Computed values

| Formula | Case | Method | Remark | Result |
|---|---|---|---|---|
| the gas-phase ion-pair formation e⁻ + Ni(CO)2(NCMe) → Ni(CO)(NCMe)⁻ (rearranged) + CO⁺ + e⁻ | NCMe: acetonitrile | ωB97M-V//ωB97X-D3(BJ) | not checked against measurements; the double hybrid and the other functionals disagree | thermochemical threshold energy at 0 K 14.95 eV |
| clean m-HfO2(-111) | C atom (in C2H5; bonded to 2 H and C, and to Hf of the surface) of the adsorbed product of the step GaEt3 → GaEt2* + Et*, adsorbed at an areal density of 0.76/nm² | HSE06 ΔSCF on r2SCAN+rVV10 geometries | its lab check passed, but had no case like this; the product may have lower forms | core-level C 1s binding energy (from the vacuum level of the adsorbate-free surface, calibrated to one measured line) 287.54 eV |
| fluorine diffusion toward the stepped Mo(321) surface from below | 6 F adatoms per cell (10.8 nm⁻²), the most weakly bound one resurfacing from its preferred site at most 2.15 Å deep to its preferred surface site while the rest remain adsorbed | rev-vdW-DF2 + harmonic transition-state theory | not checked against measurements; a lower route may have been missed | log10 of the rate constant in s⁻¹ (200 °C) 10.0; log10 of the rate constant in s⁻¹ (300 °C) 10.5; log10 of the rate constant in s⁻¹ (400 °C) 10.9 |
| adsorbed CH2CH2OH on Ru(0001) with preadsorbed CH2CHCH2 at 2.9 per nm² | lateral cell area: 1.02 nm² | RPBE//rev-vdW-DF2 | the same calculation in rev-vdW-DF2 missed its lab check on clean surfaces | formation energy (against CH4(g), H2O(g) and H2(g)) 3.06 eV; change in adsorption energy from the clean surface (positive if weaker) 0.55 eV |
| Y/V co-doped tetragonal HfO2 (P42/nmc) with 3.12% Y and 3.12% V on the cation sites | fully relaxed Hf30YVO64 supercell, one special quasi-random structure | r2SCAN meta-GGA | not checked against measurements; the tetragonal cell is distorted, and is tetragonal only on average | shortest edge of the pseudocubic cell 5.070 Å; middle edge of the pseudocubic cell 5.082 Å; longest edge of the pseudocubic cell 5.222 Å |
| SiO2 (amorphous, 4.1 surface OH per nm²) | V atom (in C3H7O2V; bonded to 2 O, and to 2 O of the surface) of the adsorbed product of the step O-H* + O-VO(OiPr)2* → (O)2VO(OiPr)* + iPrOH (earlier: VO(OiPr)3 binds at O-H and loses OiPr as iPrOH), adsorbed at an areal density of 0.69/nm² | r2SCAN ΔSCF on r2SCAN+rVV10 geometries | its lab check passed, but had no case like this; one small patch, and a learned potential made the glass; the surface is metastable, as it has a lower form; its calibration, in a metal, may not carry over; the product may have lower forms; less sure, as electrons probably drifted into a level that the hole pulls down; less sure for a transition metal in a compound | core-level V 2p3/2 binding energy (from the vacuum level of the adsorbate-free surface, calibrated to one measured line) 523.54 eV |
| orthorhombic Hf0.5Zr0.5O2 capacitor with W(001) electrodes and 6.0 excess oxygen atoms per nm² | O atom (bonded to 2 Zr at 2.02 to 2.20 Å and 1 W at 2.09 Å; 2.4 Å from the defect's centre; 1.8 Å into the orthorhombic Hf0.5Zr0.5O2 from the electrode's outer plane that the polarization points towards) at F on O's site (2.4 Å into the orthorhombic Hf0.5Zr0.5O2 from the electrode's outer plane that the polarization points towards) in a stack | r2SCAN ΔSCF | atoms' shifts narrowly missed their lab check; one small model of the interface; the stack has a lower, rebuilt form; the oxide's binding energies are probably too high | core-level O 1s binding energy (from the Fermi level, calibrated to one measured line) 530.28 eV |
| cleavage of the Si-H bond of SiH2(GeH3)-H (a cluster model of SiGe) by F⁻ with NH4⁺ in aqueous solution | 1 M pre-complexed etchant, +3 explicit H2O, associative route | ωB97M-V/C-PCM//B3LYP-D4 | this method missed its lab check; the change with temperature is unreliable | log10 of the Eyring rate per bond in s⁻¹ (80 °C, 1 mol/L of preassociated etchant) -2.6 |
| one Pt adatom on free-standing monolayer 1H-MoS2 with two S vacancies, one per face at the closest possible separation, under 4% biaxial tensile strain | - | RPBE on r2SCAN+rVV10 geometries | the same calculation in r2SCAN+rVV10 missed its lab check | binding energy (at its deepest site, against the free atom, positive if bound) 4.80 eV; energy relative to an adatom on the pristine sheet (at its deepest site) -2.37 eV |
| isolated slab with 6 metal-atom layers built from bulk P21/c ZrO2 in the (-111) orientation | unpassivated slab, 1 Ce in place of Zr per 44 Å² in-plane cell, dopants in the innermost layers | r2SCAN+rVV10 | not checked against measurements; the k-mesh can miss a band edge | ionisation energy (face with the higher vacuum level) 6.83 eV; ionisation energy (face with the lower vacuum level) 6.77 eV; electron affinity (face with the higher vacuum level) 4.91 eV; electron affinity (face with the lower vacuum level) 4.85 eV; calculated band gap (counting any surface states) 1.9 eV |
| CH3CHCH2* → CH2CHCH2* + H* on Al/Cu-terminated θ-CuAl2(101) | - | harmonic transition-state theory on RPBE//rev-vdW-DF2 | the surface itself rearranges | log10 of the backward rate constant in s⁻¹ (300 °C, per site at unit coverages) 8.7 |
| otherwise H-covered InN(0001) | reaction GaCl3(g) + NH2* → NH(GaCl2)* + HCl(g) (exchange with a surface group; the two bonds swap partners) at a surface In atom, H on three top atoms in four, a neighbouring In bears H, 1.30 nm² cell | r2SCAN+rVV10 | not checked against measurements; other bonds change too; the saddle may be that of another motion; the surface rearranged as it relaxed | activation barrier (from an intermediate) 2.73 eV; transition-state energy (relative to the separated reactants) -0.43 eV; reverse barrier (from an intermediate) 1.39 eV; overall barrier (largest rise from any state to a later one, desorption included) 2.93 eV |